Calculated properties

DFT (r2SCAN) predicts that LiSrBiS3 (space group P21/m) has a mean Bader basin volume V_Bader of Li of 3.3 Å³, a mean Bader basin volume V_Bader of Sr of 19.5 Å³, a mean Bader basin volume V_Bader of Bi of 21.9 Å³ and a mean Bader basin volume V_Bader of S of 32.7 Å³.
DFT (r2SCAN) gives Zr6Ni16Al7 (space group Fm-3m) a mean Bader basin volume V_Bader of Zr of 14.8 Å³, a mean Bader basin volume V_Bader of Ni of 16.2 Å³ and a mean Bader basin volume V_Bader of Al of 6.3 Å³.
DFT (r2SCAN) predicts that Ca2Au4Zn3In (space group P-4m2) has a mean Bader basin volume V_Bader of Ca of 14.7 Å³, a mean Bader basin volume V_Bader of Au of 27.4 Å³, a mean Bader basin volume V_Bader of Zn of 16.0 Å³ and a mean Bader basin volume V_Bader of In of 21.1 Å³.
r2SCAN+rVV10 gives LaYSe₂ (space group No. 166) a mean Bader basin volume V_Bader of La of 23.7 Å³, a mean Bader basin volume V_Bader of Y of 16.0 Å³ and a mean Bader basin volume V_Bader of Se of 31.7 Å³.
DFT (r2SCAN) predicts that La₂Pt₃Ge (space group No. 69) has a mean Bader basin volume V_Bader of La of 21.0 Å³, a mean Bader basin volume V_Bader of Pt of 25.2 Å³ and a mean Bader basin volume V_Bader of Ge of 19.5 Å³.
DFT (r2SCAN) predicts that Mn₆AlGe (space group No. 200) has a mean Bader basin volume V_Bader of Mn of 13.8 Å³, a mean Bader basin volume V_Bader of Al of 12.6 Å³ and a mean Bader basin volume V_Bader of Ge of 18.4 Å³.
DFT (r2SCAN) gives Ca₂AgIn (space group No. 123) a mean Bader basin volume V_Bader of Ca of 15.4 Å³, a mean Bader basin volume V_Bader of Ag of 35.8 Å³ and a mean Bader basin volume V_Bader of In of 40.5 Å³.
DFT (r2SCAN) predicts that Pd₅Al (space group No. 62) has a mean Bader basin volume V_Bader of Pd of 16.4 Å³ and a mean Bader basin volume V_Bader of Al of 5.7 Å³.
DFT (r2SCAN) predicts that ZnBeS2 (space group Pna21) has a mean Bader basin volume V_Bader of Zn of 12.7 Å³, a mean Bader basin volume V_Bader of Be of 2.0 Å³ and a mean Bader basin volume V_Bader of S of 26.3 Å³.
r2SCAN+U+rVV10 predicts that AcMn₂I₈ (space group No. 12) has a mean Bader basin volume V_Bader of Mn of 16.3 Å³, a mean Bader basin volume V_Bader of Ac of 27.2 Å³ and a mean Bader basin volume V_Bader of I of 54.1 Å³.
r2SCAN+rVV10 predicts that RbNaPbCl6 (space group P312) has a mean Bader basin volume V_Bader of Rb of 28.9 Å³, a mean Bader basin volume V_Bader of Na of 9.0 Å³, a mean Bader basin volume V_Bader of Pb of 16.4 Å³ and a mean Bader basin volume V_Bader of Cl of 35.8 Å³.
DFT (r2SCAN) gives CaTiF₆ (space group No. 148) a mean Bader basin volume V_Bader of Ca of 12.0 Å³, a mean Bader basin volume V_Bader of Ti of 6.5 Å³ and a mean Bader basin volume V_Bader of F of 16.9 Å³.
DFT (r2SCAN) gives Cs₂Al₂ZrMo₆O₂₄ (space group No. 2) a mean Bader basin volume V_Bader of Cs of 36.1 Å³, a mean Bader basin volume V_Bader of Al of 3.2 Å³, a mean Bader basin volume V_Bader of Zr of 10.1 Å³, a mean Bader basin volume V_Bader of Mo of 11.0 Å³ and a mean Bader basin volume V_Bader of O of 17.2 Å³.
r2SCAN+rVV10 predicts that TlCoPaSe3 (space group Cmcm) has a mean Bader basin volume V_Bader of Tl of 29.0 Å³, a mean Bader basin volume V_Bader of Co of 14.2 Å³, a mean Bader basin volume V_Bader of Pa of 20.1 Å³ and a mean Bader basin volume V_Bader of Se of 29.3 Å³.
DFT (r2SCAN) gives Sc6As2TeS3 (space group C2/m) a mean Bader basin volume V_Bader of Sc of 11.2 Å³, a mean Bader basin volume V_Bader of As of 29.7 Å³, a mean Bader basin volume V_Bader of Te of 33.7 Å³ and a mean Bader basin volume V_Bader of S of 26.1 Å³.
DFT (r2SCAN) predicts that CaLaNi₂As₂ (space group No. 164) has a mean Bader basin volume V_Bader of Ca of 13.6 Å³, a mean Bader basin volume V_Bader of La of 21.3 Å³, a mean Bader basin volume V_Bader of Ni of 16.9 Å³ and a mean Bader basin volume V_Bader of As of 25.4 Å³.